Calculated properties

Compound, Symmetry, System, Theory, Remark, Bulk modulus K [GPa]
Ag5 Au2, I4/mmm, -, MACE-MPA-0 (machine-learned potential), -, 93
Ca6SSe3Te2, C2/m, -, SevenNet-l3i5 (machine-learned potential), -, 44
Al1 In3 P3 Sb1, Pm, -, PET-OMAD-S (machine-learned potential), -, 60
In1 Ni3 Sn3, Cm, -, PET-OMat-S (machine-learned potential), -, 97
barium zinc tungstate, Fm-3m, -, PBEsol, -, 143
Co3 Ga1 La2, R-3m, -, MACE-MPA-0 (machine-learned potential), -, 93
Nb1 Pt2 Se8 Sn1, P2/m, -, r2SCAN+rVV10, -, 37
Fe1 Pt1 Rh1, I4mm, -, PBEsol, not the ground state, 237
AlNiO3, R3c, on the lattice of TiNiO3, MACE-MPA-0 (machine-learned potential), -, 106
zinc zirconate, R3c, -, PET-OMat-S (machine-learned potential), -, 140
Co1 Ga1 In1 O6 Sc1, R3, -, PET-OMat-S (machine-learned potential), -, 176
Ag2 Se2 Sn1 Te2 Zn1, C2, -, PET-OMat-S (machine-learned potential), -, 41
O1 Sr1 Te1 Zn1, P6_3mc, -, PBEsol, -, 51
Al2 Ga2 P3 Sb1, R3m, -, PET-MAD-S 1.6 (machine-learned potential), -, 69
Be1 Cd1 Hg1 Se3, Cm, -, PBEsol, -, 58
Fe1 V7, I4/mmm, -, MACE-MPA-0 (machine-learned potential), -, 219